Calculated properties

Crystal  Space group  Functional  Result
CsHf8Cu4Si8P4Se4Br  Cmmm  r2SCAN+rVV10  atomic volume 18.4 Å3/atom
spinel Si3N4  -  DD-r2SCANH  lowest direct band-to-band transition energy minus band gap in DD-r2SCANH 0.03 eV